Calculated properties

| formula | system | functional | remark | initial-state chemical shift of the Zn 1s binding energy from its mean in the defect-free film [eV] | Zn 1s binding energy shift in the initial-state approximation, relative to the same atom without the defect [eV] |
|---|---|---|---|---|---|
| low-density a-InGaZnO4 (ρ = 4.75 g/cm³) | Zn atom (bonded to 4 O; 2.50 Å from the defect) at interstitial H (charge -1; as a hydroxyl; nearest metals Zn at 2.5 Å, In at 2.6 Å, Zn at 2.6 Å, In at 3.0 Å and Zn at 3.0 Å) | r²SCAN | not checked against measurements; a learned potential made the glass; it may ionize in a larger cell; metals trap two of the electrons, and in HSE06 such forms are almost never as stable as charge +1; without the cell's charged background, about 0.2 eV higher per unit of positive charge; with the core hole its sign may differ | 0.55 | 0.34 |